Calculated properties

Sn5Se4 in P2_1/c, (010)-oriented surface, 11.4 Å film
functional: LDA
electron affinity: 4.28 eV

RhSbS3, 2D form
functional: r²SCAN+rVV10
electron affinity: 4.78 eV

RbSnCl2I in P-1, (110) surface, 9.2 Å film
functional: HLE16
electron affinity: 3.77 eV

Cs3F2Cl in P-3m1, (10-10)-oriented surface, 11.4 Å film
functional: PBEsol+D3(BJ)
electron affinity: 0.76 eV

bismuth indate in Pna2_1, (010)-oriented surface, 5.6 Å film
functional: HSEsol
electron affinity: 2.21 eV

RuCoPbO6 in P312, (11-20)-oriented surface, 5.0 Å film
functional: HSE
electron affinity: 5.25 eV

MgCd4Se5 in Cm, (010)-oriented surface, 6.4 Å film
functional: r²SCAN
electron affinity: 3.85 eV

Ba2SrS3 in Immm, (010)-oriented surface, 9.3 Å film
functional: HSE
electron affinity: 1.68 eV

Ga3Al2P2Sb3 in Cm, (010)-oriented surface, 4.1 Å film
functional: r²SCAN
electron affinity: 3.64 eV

aragonite CaCO3 in Pnma, (001) surface, 15.9 Å film
functional: r²SCAN+D3(BJ)
electron affinity: 0.47 eV

ScAgSe2 in P-3m1, (10-10)-oriented surface, 13.4 Å film
functional: MVS
electron affinity: 4.53 eV

dilead trioxide in P2_1/c, (001)-oriented surface, 7.2 Å film
functional: r²SCAN
electron affinity: 4.44 eV

In4AlP2As3 in Cm, (010)-oriented surface, 8.4 Å film
functional: HISS
electron affinity: 3.73 eV

lithium metaplumbate, slab model of the (010) surface, about 14 Å thick, with Cr for the outermost Pb
functional: HISS+SOC
remark: doubtful: this k-mesh is coarse for a metal
electron affinity: 4.68 eV

RbScTe2 in R-3m, (11-20)-oriented surface, 10.6 Å film
functional: r²SCAN
electron affinity: 3.04 eV

ScBi2S4Cl in C2/m, (010)-oriented surface, 9.8 Å film
functional: HISS
electron affinity: 4.57 eV